First-principles data

Formula  Case  Functional  Remark  E_a (from the adsorbed state) [eV]  Energy of the transition state with respect to the infinitely separated reactants [eV]
Ge(111) surface with each topmost Ge atom bonded to one H atom  etch step (*Ge)Ge(OH)3 + HF(g) → *GeH + GeF(OH)3(g) (HF breaking the last Ge-Ge back bond; once the site has reacted with 2 H2O), A_cell = 1.25 nm²  HSE06-D3(BJ)//r²SCAN+rVV10 with a ωB97M-V cluster correction  r2SCAN+rVV10 missed its lab check on barriers  2.18  1.68